Relaxed structures from a DFT study of La on Al's site in InAl3As4 (P-43m)

They can include metastable forms and reference structures, such as a clean host or a free molecule. Learned potentials proposed many of the starting structures, and made any amorphous part.

A periodic cell (Al17As24In6La, charge +2), relaxed in r2SCAN with forces of up to 0.12 eV/Å left:
48
Lattice="-5.7807 -5.7807 5.7807 -5.7807 5.7807 5.7807 -5.7807 0 -11.5614" pbc="T T T"
In -5.77 0 -11.504
Al -8.661 -0.046 -8.669
As -10.007 -1.587 -7.284
As -7.339 1.455 -7.279
Al -8.629 -2.99 -5.773
In -5.772 -0.025 -5.833
Al -8.722 2.788 -5.781
As -10.034 -4.272 -4.251
As -7.245 -1.546 -4.307
As -13.051 4.241 -4.258
As -10.088 1.402 -4.23
Al -2.889 -0.059 -2.891
Al -8.506 0.029 -2.915
Al -11.569 2.848 -2.887
Al -5.782 -2.894 -2.846
La -11.621 -2.178 -2.839
As -7.283 -4.316 -1.508
As -4.264 -1.533 -1.492
As -13.04 1.39 -1.546
As -7.212 1.527 -1.476
As -10.06 4.235 -1.535
As -9.6 -1.225 -1.085
In -5.763 -0.042 0.014
Al -8.674 2.889 -0.037
In -11.581 0.032 0.144
Al -8.522 -3.017 0.15
As -10.058 -4.343 1.507
As -13.12 -1.565 1.485
As -4.273 1.469 1.515
As -10.03 1.554 1.535
As -7.291 4.244 1.492
As -7.226 -1.483 1.592
Al -11.561 -2.911 2.822
Al -5.803 -2.914 2.95
Al -14.473 -0.021 2.882
Al -8.671 0.01 2.887
Al -5.773 2.885 2.856
As -10.118 -1.496 4.169
As -7.289 -4.345 4.273
As -7.31 1.536 4.26
As -4.305 4.241 4.303
Al -8.821 -3.014 5.622
In -5.729 0.008 5.648
In -11.566 -0.051 5.756
Al -8.663 2.892 5.816
As -7.744 -1.211 6.849
As -10.144 1.544 7.248
Al -8.851 0.051 8.674

A periodic cell (Al17As24In6La, charge +2, atomic moments summing to 1.1 μB), relaxed in r2SCAN with forces of up to 0.16 eV/Å left:
48
Lattice="-5.7807 -5.7807 5.7807 -5.7807 5.7807 5.7807 -5.7807 0 -11.5614" pbc="T T T"
As -7.658 1.054 -6.906
In -11.504 -5.74 -5.73
Al -8.684 -2.953 -5.717
In -5.621 -0.109 -5.746
Al -8.817 2.86 -5.657
As -7.254 -1.541 -4.271
As -13.03 4.257 -4.292
As -10.115 -4.201 -4.158
As -10.131 1.446 -4.175
Al -2.855 -0.032 -2.915
Al -8.533 0.057 -2.903
Al -11.617 2.882 -2.839
La -12.087 -2.564 -2.485
As -9.998 4.23 -1.566
As -7.244 -4.3 -1.539
As -15.8 -1.513 -1.511
As -4.23 -1.512 -1.524
As -13.079 1.455 -1.478
As -7.174 1.544 -1.52
As -9.755 -1.36 -1.368
Al -8.541 -2.926 0.028
In -5.734 -0.022 -0.027
In -11.464 0.054 0.031
Al -8.603 2.89 -0.045
As -13.05 -1.512 1.419
As -10 -4.277 1.481
As -7.23 -1.475 1.514
As -4.237 1.495 1.509
As -9.989 1.557 1.499
As -7.246 4.273 1.476
Al -11.54 -2.879 2.805
Al -2.978 -0.156 2.836
Al -14.444 0.02 2.838
Al -5.844 -2.921 2.89
Al -8.633 0.016 2.856
Al -11.51 2.88 2.908
Al -5.751 2.903 2.86
As -10.066 -1.488 4.161
As -7.268 1.534 4.237
As -7.279 -4.33 4.273
As -4.3 -1.638 4.282
Al -8.762 -2.95 5.642
In -11.526 -0.03 5.728
In -5.694 0.02 5.685
Al -8.635 2.897 5.768
As -7.64 -1.184 6.901
As -10.119 1.573 7.224
Al -8.798 0.123 8.648

A periodic cell (Al17As24In6La, charge -2), relaxed in r2SCAN with forces of up to 0.10 eV/Å left:
48
Lattice="-5.7807 -5.7807 5.7807 -5.7807 5.7807 5.7807 -5.7807 0 -11.5614" pbc="T T T"
As -10.054 -1.643 -7.261
As -7.571 1.166 -7.075
In -5.716 -0.068 -5.782
In -11.464 -5.706 -5.72
Al -8.689 -3.005 -5.681
Al -8.819 2.725 -5.707
As -7.233 -1.551 -4.26
As -13.03 4.281 -4.289
As -10.179 -4.137 -4.095
As -10.147 1.431 -4.145
Al -2.905 -0.037 -2.909
Al -8.504 0.072 -2.88
Al -5.783 -2.895 -2.842
Al -11.626 2.862 -2.837
La -12.157 -2.234 -2.269
As -10.022 4.265 -1.57
As -7.252 -4.329 -1.498
As -15.798 -1.522 -1.525
As -4.266 -1.505 -1.496
As -13.099 1.433 -1.495
As -7.189 1.588 -1.51
As -9.63 -1.35 -1.318
In -5.8 -0.041 -0.011
In -11.406 0.054 0.036
Al -8.643 2.927 -0.043
Al -8.516 -2.906 0.089
As -13.087 -1.531 1.38
As -10.045 -4.274 1.481
As -4.283 1.483 1.485
As -10.004 1.577 1.538
As -7.28 4.296 1.482
As -7.227 -1.484 1.607
Al -11.583 -2.837 2.788
Al -14.454 0.061 2.814
Al -2.991 -0.125 2.855
Al -8.634 0.02 2.902
Al -5.767 2.924 2.853
Al -5.821 -2.919 2.961
As -10.096 -1.499 4.148
As -7.265 1.574 4.247
As -7.303 -4.356 4.28
Al -8.766 -2.921 5.65
In -11.514 -0.061 5.75
In -5.719 0.034 5.664
Al -8.637 2.929 5.782
As -7.56 -1.297 6.904
As -10.134 1.594 7.235
Al -8.776 0.077 8.537

A periodic cell (Al17As24In6La, charge -2, atomic moments summing to 0.5 μB), relaxed in r2SCAN with forces of up to 0.12 eV/Å left:
48
Lattice="-5.7807 -5.7807 5.7807 -5.7807 5.7807 5.7807 -5.7807 0 -11.5614" pbc="T T T"
As -10.082 -1.615 -7.24
As -7.593 1.153 -7.036
In -11.486 -5.733 -5.726
Al -8.677 -2.938 -5.699
In -5.737 -0.098 -5.743
Al -8.816 2.78 -5.705
As -13.036 4.282 -4.279
As -10.113 -4.171 -4.162
As -7.265 -1.548 -4.21
As -10.153 1.461 -4.16
Al -2.89 -0.016 -2.919
Al -8.547 0.072 -2.873
Al -5.764 -2.895 -2.837
Al -11.617 2.891 -2.835
La -11.988 -2.473 -2.478
As -10.026 4.28 -1.565
As -7.265 -4.306 -1.501
As -15.802 -1.516 -1.514
As -4.258 -1.491 -1.491
As -13.088 1.497 -1.478
As -7.2 1.597 -1.524
As -9.67 -1.324 -1.296
In -11.498 0.038 0.003
In -5.801 -0.007 -0.008
Al -8.65 2.917 -0.037
Al -8.53 -2.894 0.084
As -13.099 -1.521 1.403
As -10.043 -4.27 1.478
As -4.274 1.498 1.494
As -10.034 1.559 1.515
As -7.275 4.294 1.47
As -7.221 -1.487 1.601
Al -11.571 -2.836 2.786
Al -14.455 0.043 2.818
Al -5.803 -2.925 2.946
Al -2.99 -0.121 2.874
Al -8.651 0.032 2.89
Al -5.764 2.931 2.855
As -10.097 -1.5 4.155
As -7.276 1.581 4.236
As -7.29 -4.348 4.27
Al -8.766 -2.934 5.633
In -5.755 0.036 5.693
In -11.507 -0.017 5.757
Al -8.653 2.906 5.792
As -7.593 -1.304 6.901
As -10.088 1.552 7.292
Al -8.686 0.028 8.614

A periodic cell (Al17As24In6La, charge -1, atomic moments summing to 0.3 μB), relaxed in r2SCAN with forces of up to 0.14 eV/Å left:
48
Lattice="-5.7807 -5.7807 5.7807 -5.7807 5.7807 5.7807 -5.7807 0 -11.5614" pbc="T T T"
As -10.064 -1.627 -7.251
As -7.575 1.153 -7.052
In -5.723 -0.087 -5.76
In -11.483 -5.72 -5.712
Al -8.697 -2.995 -5.69
Al -8.805 2.759 -5.705
As -7.255 -1.559 -4.253
As -13.039 4.277 -4.281
As -10.137 1.441 -4.167
As -10.161 -4.162 -4.117
Al -2.895 -0.026 -2.909
Al -8.515 0.072 -2.882
Al -5.78 -2.893 -2.844
Al -11.617 2.865 -2.844
La -12.083 -2.337 -2.348
As -10.027 4.264 -1.564
As -7.269 -4.317 -1.51
As -15.804 -1.511 -1.514
As -4.262 -1.505 -1.5
As -13.088 1.438 -1.493
As -7.186 1.589 -1.517
As -9.654 -1.326 -1.313
In -5.787 -0.022 -0.008
In -11.43 0.059 0.046
Al -8.641 2.92 -0.04
Al -8.528 -2.901 0.077
As -13.082 -1.524 1.395
As -10.034 -4.277 1.474
As -4.276 1.493 1.49
As -10.006 1.579 1.541
As -7.272 4.292 1.477
As -7.228 -1.488 1.591
Al -11.565 -2.845 2.789
Al -14.467 0.046 2.815
Al -2.988 -0.121 2.867
Al -8.635 0.024 2.895
Al -5.763 2.924 2.856
Al -5.818 -2.913 2.953
As -10.088 -1.499 4.158
As -7.261 1.571 4.24
As -7.297 -4.345 4.28
Al -8.763 -2.921 5.654
In -11.526 -0.038 5.741
In -5.739 0.029 5.682
Al -8.641 2.917 5.779
As -7.577 -1.284 6.924
As -10.133 1.588 7.24
Al -8.779 0.082 8.562

A periodic cell (Al17As24In6La, charge +1, atomic moments summing to 0.5 μB), relaxed in r2SCAN with forces of up to 0.14 eV/Å left:
48
Lattice="-5.7807 -5.7807 5.7807 -5.7807 5.7807 5.7807 -5.7807 0 -11.5614" pbc="T T T"
In -5.779 -0.013 -11.519
As -10.036 -1.589 -7.253
As -7.39 1.395 -7.241
Al -8.621 -2.974 -5.768
In -5.765 -0.038 -5.815
Al -8.739 2.8 -5.779
As -9.999 -4.321 -4.275
As -7.249 -1.539 -4.285
As -13.068 4.244 -4.259
As -10.093 1.421 -4.232
Al -5.771 -2.888 -2.851
Al -2.89 -0.044 -2.896
Al -8.517 0.052 -2.904
Al -11.571 2.858 -2.886
La -11.623 -2.321 -2.816
As -7.267 -4.315 -1.514
As -4.266 -1.518 -1.489
As -13.043 1.416 -1.538
As -7.202 1.55 -1.498
As -10.048 4.237 -1.534
As -9.612 -1.237 -1.135
In -5.783 -0.034 0.008
Al -8.661 2.887 -0.028
Al -8.517 -2.986 0.128
In -11.552 0.035 0.106
As -10.046 -4.326 1.49
As -13.094 -1.565 1.453
As -4.289 1.469 1.513
As -10.033 1.552 1.534
As -7.287 4.263 1.484
As -7.23 -1.496 1.593
Al -11.55 -2.896 2.811
Al -2.926 -0.067 2.897
Al -14.435 -0.042 2.875
Al -8.666 0.01 2.888
Al -5.785 2.894 2.856
Al -5.807 -2.907 2.959
As -10.109 -1.502 4.172
As -7.301 -4.335 4.285
As -7.298 1.541 4.252
As -4.302 4.249 4.285
Al -8.822 -2.986 5.644
In -5.763 0.018 5.675
In -11.55 -0.039 5.76
Al -8.672 2.886 5.801
As -7.72 -1.232 6.899
As -10.143 1.556 7.266
Al -8.83 0.062 8.665

A periodic cell (Al17As24In6La, charge +1, atomic moments summing to 0.6 μB), relaxed in r2SCAN with forces of up to 0.18 eV/Å left:
48
Lattice="-5.7807 -5.7807 5.7807 -5.7807 5.7807 5.7807 -5.7807 0 -11.5614" pbc="T T T"
In -5.815 0.03 -11.515
As -7.782 1.03 -6.913
In -5.713 -0.125 -5.756
Al -8.743 -2.944 -5.73
Al -8.9 2.861 -5.681
As -7.304 -1.547 -4.264
As -10.117 -4.268 -4.19
As -10.206 1.455 -4.192
Al -8.551 0.125 -2.952
Al -5.785 -2.898 -2.862
Al -2.926 -0.028 -2.922
Al -11.677 2.881 -2.844
La -11.864 -2.74 -2.257
As -10.052 4.232 -1.571
As -7.286 -4.32 -1.541
As -4.299 -1.504 -1.513
As -13.15 1.47 -1.488
As -7.206 1.581 -1.534
As -9.687 -1.21 -1.298
Al -8.556 -2.912 0.026
In -5.8 -0.007 -0.021
In -11.537 0.106 0.033
Al -8.656 2.899 -0.039
As -10.06 -4.266 1.442
As -13.071 -1.544 1.389
As -7.265 -1.487 1.537
As -1.558 -1.524 1.5
As -4.325 1.497 1.511
As -10.034 1.562 1.515
As -7.302 4.278 1.481
Al -11.545 -2.85 2.816
Al -3.096 -0.171 2.84
Al -14.458 -0.018 2.818
Al -5.873 -2.958 2.91
Al -8.675 0.015 2.877
Al -5.83 2.889 2.888
As -10.075 -1.496 4.205
As -7.364 -4.327 4.278
As -4.399 -1.637 4.314
As -7.313 1.511 4.271
As -4.329 4.282 4.278
Al -8.772 -2.915 5.719
In -11.565 -0.034 5.748
In -5.843 -0.032 5.755
Al -8.708 2.88 5.767
As -7.495 -1.437 7.157
As -10.143 1.533 7.252
Al -8.786 0.033 8.617

A periodic cell (Al17As24In6La), relaxed in r2SCAN with forces of up to 0.16 eV/Å left:
48
Lattice="-5.7807 -5.7807 5.7807 -5.7807 5.7807 5.7807 -5.7807 0 -11.5614" pbc="T T T"
As -7.567 1.215 -7.068
Al -8.633 -2.936 -5.793
In -5.757 -0.082 -5.757
Al -8.784 2.834 -5.744
As -9.931 -4.409 -4.366
As -7.282 -1.542 -4.255
As -10.123 1.473 -4.224
Al -5.794 -2.906 -2.872
Al -2.906 -0.023 -2.909
Al -8.584 0.059 -2.891
Al -11.603 2.883 -2.887
La -11.773 -2.759 -2.845
As -7.283 -4.31 -1.515
As -4.291 -1.509 -1.516
As -13.074 1.47 -1.54
As -7.228 1.557 -1.523
As -10.052 4.254 -1.544
As -9.79 -1.347 -1.344
Al -8.583 -2.906 0.046
In -11.534 0.02 0.004
In -5.792 -0.011 -0.018
Al -8.67 2.891 -0.03
As -13.064 -1.558 1.42
As -10.042 -4.296 1.469
As -7.276 -1.478 1.54
As -1.529 -1.512 1.502
As -10.065 1.54 1.499
As -4.29 1.489 1.492
As -7.294 4.287 1.465
Al -11.562 -2.893 2.803
Al -5.802 2.905 2.834
Al -5.866 -2.897 2.923
Al -14.398 -0.065 2.855
Al -3.007 -0.109 2.895
Al -8.682 0.03 2.868
As -10.116 -1.491 4.164
As -7.303 1.563 4.223
As -4.285 4.252 4.231
As -7.334 -4.311 4.286
As -4.342 -1.602 4.31
Al -8.802 -2.894 5.671
In -5.789 0.057 5.693
In -11.55 -0.016 5.753
Al -8.691 2.899 5.773
In -5.784 5.744 5.757
As -7.641 -1.221 6.96
As -10.161 1.585 7.264
Al -8.802 0.092 8.624

A periodic cell (Al17As24In6La), relaxed in r2SCAN:
48
Lattice="-5.7807 -5.7807 5.7807 -5.7807 5.7807 5.7807 -5.7807 0 -11.5614" pbc="T T T"
As -7.304 -1.491 -10.034
As -10.112 -1.574 -7.225
As -7.541 1.267 -7.072
Al -8.612 -2.919 -5.793
In -5.767 -0.054 -5.726
Al -8.766 2.856 -5.728
As -9.875 -4.452 -4.408
As -7.287 -1.527 -4.228
As -10.108 1.495 -4.211
Al -2.893 -0.006 -2.884
Al -8.577 0.089 -2.866
Al -11.58 2.906 -2.875
Al -5.783 -2.883 -2.844
La -11.632 -2.809 -2.836
As -7.285 -4.288 -1.496
As -4.284 -1.487 -1.488
As -13.053 1.497 -1.534
As -7.218 1.582 -1.495
As -10.051 4.28 -1.511
As -9.776 -1.285 -1.283
In -5.788 0.01 0.008
In -11.552 0.057 0.049
Al -8.668 2.911 -0.002
Al -8.574 -2.88 0.075
As -10.028 -4.283 1.493
As -13.037 -1.562 1.46
As -4.285 1.5 1.51
As -10.056 1.564 1.534
As -7.285 4.298 1.495
As -7.26 -1.461 1.571
Al -11.525 -2.883 2.845
Al -5.839 -2.883 2.944
Al -14.376 -0.069 2.878
Al -2.998 -0.08 2.917
Al -8.673 0.047 2.897
Al -5.793 2.903 2.858
As -10.091 -1.468 4.211
As -4.282 4.255 4.246
As -7.323 -4.286 4.306
As -7.294 1.569 4.262
Al -8.776 -2.878 5.715
In -5.793 0.059 5.741
In -11.551 0.006 5.781
Al -8.685 2.915 5.799
In -5.79 5.74 5.754
As -7.577 -1.27 7.058
As -10.138 1.586 7.289
Al -8.778 0.088 8.654

A periodic cell (Al17As24In6La, charge -1, atomic moments summing to 0.3 μB), relaxed in r2SCAN with forces of up to 0.17 eV/Å left:
48
Lattice="-5.7807 -5.7807 5.7807 -5.7807 5.7807 5.7807 -5.7807 0 -11.5614" pbc="T T T"
As -7.644 1.14 -6.964
In -11.539 -5.753 -5.736
Al -8.654 -2.93 -5.745
In -5.733 -0.089 -5.733
Al -8.807 2.84 -5.704
As -9.979 -4.318 -4.253
As -7.274 -1.539 -4.232
As -10.145 1.478 -4.182
Al -8.595 0.04 -2.873
Al -2.91 -0.023 -2.904
Al -11.635 2.882 -2.858
La -12.02 -2.761 -2.798
As -7.277 -4.312 -1.485
As -4.291 -1.515 -1.511
As -13.094 1.476 -1.494
As -7.24 1.548 -1.509
As -10.056 4.255 -1.544
As -9.83 -1.433 -1.415
In -11.515 -0.032 -0.032
In -5.783 -0.004 -0.004
Al -8.677 2.895 -0.022
Al -8.586 -2.888 0.052
As -13.078 -1.541 1.434
As -10.044 -4.277 1.488
As -7.283 -1.462 1.549
As -1.528 -1.505 1.51
As -10.079 1.529 1.49
As -4.283 1.502 1.517
As -7.301 4.289 1.47
Al -11.584 -2.88 2.818
Al -5.888 -2.905 2.931
Al -3.01 -0.119 2.907
Al -14.404 -0.04 2.87
Al -8.695 0.037 2.877
Al -11.579 2.865 2.923
Al -5.805 2.918 2.857
As -10.114 -1.508 4.174
As -7.307 1.564 4.232
As -7.338 -4.324 4.297
As -4.355 -1.625 4.315
As -4.285 4.272 4.262
Al -8.777 -2.906 5.69
In -5.762 0.065 5.701
In -11.531 -0.021 5.765
Al -8.684 2.895 5.785
As -7.683 -1.152 6.917
As -10.166 1.599 7.28
Al -8.798 0.116 8.646

A periodic cell (Al17As24In6La, charge -1, atomic moments summing to 0.3 μB), relaxed in r2SCAN with forces of up to 0.17 eV/Å left:
48
Lattice="-5.7807 -5.7807 5.7807 -5.7807 5.7807 5.7807 -5.7807 0 -11.5614" pbc="T T T"
As -10.068 -1.579 -7.253
As -7.459 1.392 -7.282
Al -8.559 -2.946 -5.873
In -5.808 -0.001 -5.855
Al -8.733 2.838 -5.822
As -9.752 -4.606 -4.593
As -7.274 -1.524 -4.295
As -10.067 1.461 -4.303
Al -5.775 -2.886 -2.882
La -11.191 -2.822 -2.875
Al -2.891 -0.037 -2.911
Al -8.554 0.102 -2.917
Al -11.523 2.873 -2.945
As -13.005 1.467 -1.618
As -10.044 4.26 -1.551
As -7.295 -4.302 -1.542
As -4.274 -1.514 -1.506
As -7.189 1.588 -1.54
As -9.64 -1.152 -1.173
In -5.824 -0.03 -0.028
In -11.577 0.052 0.03
Al -8.668 2.878 -0.04
Al -8.573 -2.924 0.065
As -13.002 -1.625 1.418
As -10.027 -4.334 1.455
As -10.048 1.548 1.519
As -4.305 1.457 1.454
As -7.284 4.255 1.474
As -7.234 -1.522 1.571
Al -11.472 -2.907 2.821
Al -14.351 -0.127 2.83
Al -5.783 2.852 2.832
Al -5.781 -2.916 2.927
Al -2.98 -0.079 2.872
Al -8.655 0.022 2.871
As -10.062 -1.482 4.2
As -4.296 4.23 4.202
As -7.319 -4.301 4.259
As -7.273 1.507 4.261
Al -8.762 -2.909 5.703
In -11.565 -0.021 5.746
In -5.833 5.684 5.7
In -5.827 -0.059 5.777
Al -8.678 2.874 5.767
As -7.497 -1.463 7.171
As -10.109 1.525 7.257
As -7.305 4.247 7.286
Al -8.746 0.017 8.618

A periodic cell (Al17As24In6La), relaxed in r2SCAN with forces of up to 0.24 eV/Å left:
48
Lattice="-5.7807 -5.7807 5.7807 -5.7807 5.7807 5.7807 -5.7807 0 -11.5614" pbc="T T T"
In -5.788 -0.011 -11.525
As -7.621 1.149 -7.007
Al -8.696 -2.954 -5.724
In -5.762 -0.109 -5.73
Al -8.829 2.801 -5.699
As -10.078 -4.305 -4.228
As -7.29 -1.565 -4.226
As -10.166 1.449 -4.175
Al -2.93 -0.032 -2.894
Al -8.577 0.059 -2.877
Al -5.808 -2.922 -2.837
Al -11.65 2.866 -2.842
La -11.943 -2.619 -2.6
As -7.299 -4.329 -1.491
As -4.305 -1.518 -1.494
As -13.116 1.443 -1.485
As -7.229 1.56 -1.509
As -10.071 4.237 -1.53
As -9.75 -1.343 -1.315
In -11.51 0.028 0.039
In -5.806 -0.015 0.005
Al -8.675 2.887 -0.017
Al -8.58 -2.918 0.079
As -13.103 -1.542 1.423
As -10.068 -4.294 1.486
As -1.543 -1.528 1.517
As -10.058 1.545 1.532
As -4.305 1.486 1.52
As -7.31 4.28 1.485
As -7.275 -1.491 1.571
Al -11.586 -2.874 2.815
Al -5.877 -2.923 2.947
Al -3.026 -0.133 2.903
Al -14.464 -0.03 2.866
Al -8.682 0.019 2.894
Al -5.814 2.907 2.865
As -10.117 -1.506 4.182
As -7.304 1.551 4.246
As -7.35 -4.336 4.299
As -4.353 -1.626 4.322
As -4.292 4.256 4.27
Al -8.809 -2.92 5.687
In -5.79 0.031 5.707
In -11.562 -0.039 5.764
Al -8.699 2.886 5.786
As -7.638 -1.251 6.963
As -10.175 1.569 7.269
Al -8.816 0.078 8.621

A periodic cell (Al17As24In6La, charge -2), relaxed in r2SCAN with forces of up to 0.15 eV/Å left:
48
Lattice="-5.7807 -5.7807 5.7807 -5.7807 5.7807 5.7807 -5.7807 0 -11.5614" pbc="T T T"
As -7.66 1.123 -6.924
In -11.533 -5.704 -5.705
Al -8.646 -2.918 -5.742
In -5.708 -0.09 -5.729
Al -8.803 2.855 -5.7
As -9.957 -4.292 -4.228
As -7.266 -1.533 -4.228
As -10.141 1.489 -4.171
La -12.121 -2.802 -2.863
Al -8.61 0.014 -2.866
Al -2.909 -0.027 -2.918
Al -11.644 2.882 -2.861
As -10.053 4.253 -1.555
As -7.264 -4.308 -1.472
As -9.876 -1.501 -1.469
As -4.286 -1.515 -1.512
As -13.087 1.484 -1.479
As -7.254 1.531 -1.507
In -11.519 -0.087 -0.066
Al -8.588 -2.873 0.047
In -5.771 0.006 0
Al -8.682 2.893 -0.02
As -13.077 -1.539 1.45
As -10.04 -4.264 1.495
As -1.523 -1.503 1.502
As -7.287 -1.448 1.543
As -10.098 1.513 1.471
As -4.267 1.509 1.529
As -7.301 4.288 1.458
Al -11.59 -2.879 2.834
Al -5.898 -2.906 2.924
Al -2.989 -0.116 2.91
Al -14.388 -0.037 2.88
Al -8.71 0.038 2.872
Al -11.574 2.865 2.921
Al -5.804 2.919 2.858
As -10.102 -1.529 4.183
As -7.317 1.565 4.224
As -7.336 -4.333 4.285
As -4.357 -1.63 4.306
As -4.29 4.282 4.272
Al -8.733 -2.923 5.709
In -5.741 0.084 5.692
In -11.507 -0.02 5.765
Al -8.68 2.882 5.79
As -7.709 -1.09 6.888
As -10.165 1.606 7.296
Al -8.787 0.132 8.669

A periodic cell (Al17As24In6La, charge -1, atomic moments summing to 0.3 μB), relaxed in r2SCAN with forces of up to 0.30 eV/Å left:
48
Lattice="-5.7807 -5.7807 5.7807 -5.7807 5.7807 5.7807 -5.7807 0 -11.5614" pbc="T T T"
As -7.636 1.118 -7.013
In -5.742 -0.098 -5.752
In -11.536 -5.752 -5.721
Al -8.709 -2.983 -5.697
Al -8.839 2.761 -5.698
As -7.269 -1.566 -4.242
As -10.172 1.433 -4.158
As -10.142 -4.231 -4.148
Al -2.935 -0.042 -2.897
Al -8.553 0.052 -2.881
Al -5.81 -2.922 -2.839
Al -11.66 2.852 -2.838
La -12.079 -2.476 -2.459
As -10.063 4.236 -1.55
As -7.294 -4.335 -1.49
As -4.305 -1.521 -1.494
As -13.127 1.427 -1.485
As -7.226 1.561 -1.506
As -9.702 -1.37 -1.328
In -11.477 0.007 0.017
In -5.814 -0.03 0.002
Al -8.678 2.895 -0.025
Al -8.559 -2.917 0.093
As -13.109 -1.545 1.404
As -10.071 -4.287 1.491
As -10.059 1.539 1.525
As -4.309 1.479 1.514
As -7.314 4.279 1.486
As -7.27 -1.486 1.591
Al -11.601 -2.86 2.811
Al -14.468 -0.002 2.847
Al -3.026 -0.145 2.882
Al -8.685 0.013 2.899
Al -5.81 2.908 2.867
Al -5.877 -2.933 2.955
As -10.123 -1.513 4.176
As -7.308 1.556 4.247
As -7.348 -4.352 4.3
As -4.337 -1.652 4.311
As -4.277 4.254 4.269
Al -8.8 -2.93 5.685
In -5.763 0.034 5.68
In -11.56 -0.055 5.757
Al -8.689 2.892 5.786
As -7.621 -1.257 6.926
As -10.181 1.576 7.255
As -7.308 4.252 7.286
Al -8.816 0.083 8.585

A periodic cell (Al17As24In6La), relaxed in r2SCAN with forces of up to 0.13 eV/Å left:
48
Lattice="-5.7807 -5.7807 5.7807 -5.7807 5.7807 5.7807 -5.7807 0 -11.5614" pbc="T T T"
As -7.592 1.201 -7.046
Al -8.656 -2.936 -5.769
In -5.771 -0.087 -5.741
Al -8.805 2.83 -5.727
As -9.975 -4.385 -4.329
As -7.294 -1.544 -4.236
As -10.144 1.472 -4.206
Al -5.805 -2.905 -2.852
Al -2.923 -0.021 -2.898
Al -8.586 0.073 -2.883
Al -11.623 2.883 -2.867
La -11.794 -2.72 -2.755
As -7.297 -4.31 -1.5
As -4.305 -1.506 -1.5
As -13.093 1.468 -1.518
As -7.231 1.569 -1.514
As -10.066 4.255 -1.533
As -9.769 -1.317 -1.311
In -11.539 0.033 0.025
In -5.808 -0.006 -0.003
Al -8.68 2.895 -0.021
Al -8.585 -2.901 0.066
As -13.079 -1.552 1.427
As -10.057 -4.29 1.478
As -1.544 -1.515 1.513
As -10.069 1.549 1.518
As -4.306 1.492 1.507
As -7.308 4.288 1.479
As -7.277 -1.479 1.564
Al -11.568 -2.879 2.816
Al -5.869 -2.903 2.94
Al -14.42 -0.055 2.863
Al -3.022 -0.111 2.901
Al -8.689 0.031 2.884
Al -5.815 2.907 2.853
As -10.116 -1.491 4.183
As -7.312 1.56 4.242
As -7.348 -4.314 4.294
As -4.351 -1.602 4.322
As -4.3 4.257 4.252
Al -8.807 -2.901 5.688
In -5.802 0.048 5.71
In -11.564 -0.02 5.763
Al -8.704 2.897 5.784
In -5.801 5.753 5.779
As -7.636 -1.243 6.986
As -10.169 1.577 7.274
Al -8.81 0.084 8.634

A periodic cell (Al17As24In6La, charge -1, atomic moments summing to 0.3 μB), relaxed in r2SCAN with forces of up to 0.16 eV/Å left:
48
Lattice="-5.7807 -5.7807 5.7807 -5.7807 5.7807 5.7807 -5.7807 0 -11.5614" pbc="T T T"
As -10.102 -1.595 -7.226
As -7.552 1.252 -7.086
Al -8.584 -2.922 -5.801
In -5.753 -0.057 -5.758
In -11.557 5.765 -5.775
Al -8.762 2.855 -5.747
As -9.827 -4.444 -4.395
As -7.266 -1.524 -4.243
As -10.098 1.485 -4.223
Al -5.775 -2.895 -2.856
La -11.657 -2.809 -2.863
Al -2.89 -0.016 -2.893
Al -8.562 0.078 -2.881
Al -11.573 2.893 -2.89
As -7.266 -4.301 -1.492
As -4.275 -1.502 -1.497
As -13.035 1.482 -1.546
As -7.21 1.578 -1.507
As -10.039 4.27 -1.537
As -9.736 -1.324 -1.316
In -11.529 0.004 -0.003
In -5.795 -0.005 -0.003
Al -8.664 2.903 -0.016
Al -8.55 -2.891 0.078
As -13.025 -1.578 1.434
As -10.021 -4.29 1.483
As -1.518 -1.504 1.519
As -10.059 1.542 1.507
As -4.285 1.486 1.503
As -7.285 4.284 1.488
As -7.251 -1.47 1.58
Al -11.521 -2.888 2.833
Al -5.834 -2.898 2.945
Al -14.343 -0.087 2.872
Al -2.995 -0.1 2.906
Al -8.675 0.045 2.888
Al -5.786 2.896 2.86
As -10.089 -1.484 4.197
As -7.319 -4.301 4.299
As -7.293 1.553 4.256
As -4.287 4.266 4.254
Al -8.777 -2.901 5.703
In -5.788 0.038 5.742
In -11.534 -0.011 5.779
Al -8.677 2.897 5.794
As -7.612 -1.263 7.034
As -10.135 1.583 7.289
Al -8.774 0.09 8.656
